Calculations on AgPdF₅ (Immm) with r2SCAN meta-GGA yield a C_abs/V of a small sphere in water (400–700 nm) of 36 μm²/μm³ and a C_abs/V of a small sphere in water (700–1350 nm) of 17 μm²/μm³.
With r2SCAN meta-GGA, we obtain for Ag3S2Br2 (C2/m) a C_abs/V of a small sphere in water (400–700 nm) of 5.8 μm²/μm³ and a C_abs/V of a small sphere in water (700–1350 nm) of 14 μm²/μm³.
With r2SCAN meta-GGA, we obtain for Ba₂Ag₄Sn₃Sb (P-4m2) a C_abs/V of a small sphere in water (400–700 nm) of 22 μm²/μm³ and a C_abs/V of a small sphere in water (700–1350 nm) of 7.9 μm²/μm³.
With r2SCAN meta-GGA, we obtain for VMo₂ (I4/mmm) a C_abs/V of a small sphere in water (400–700 nm) of 9.9 μm²/μm³ and a C_abs/V of a small sphere in water (700–1350 nm) of 3.8 μm²/μm³.
With r2SCAN meta-GGA, we obtain for HfGa₁₂ (Im-3) a C_abs/V of a small sphere in water (400–700 nm) of 5.5 μm²/μm³ and a C_abs/V of a small sphere in water (700–1350 nm) of 1.4 μm²/μm³.
Calculations on Y₅CTe₄ (I4) with r²SCAN+rVV10 yield a C_abs/V of a small sphere in water (400–700 nm) of 8.4 μm²/μm³ and a C_abs/V of a small sphere in water (700–1350 nm) of 17 μm²/μm³.
With r2SCAN meta-GGA, we obtain for VRu2Ir6 (C2/m) a C_abs/V of a small sphere in water (400–700 nm) of 6.8 μm²/μm³ and a C_abs/V of a small sphere in water (700–1350 nm) of 2.1 μm²/μm³.
With r2SCAN meta-GGA, we obtain for Fe₂WAl (Fm-3m) a C_abs/V of a small sphere in water (400–700 nm) of 9.3 μm²/μm³ and a C_abs/V of a small sphere in water (700–1350 nm) of 4.1 μm²/μm³.